ScGa7Al8As8P8 (space group P1, triclinic) was studied in r2SCANh, where its theoretical energy band gap equals 2.25 eV.
Within r2SCAN+rVV10, Tl2BeCl4 (space group P2_1/m, monoclinic) is found to have a shear elastic modulus of 7 GPa and a Young's modulus E of 20 GPa.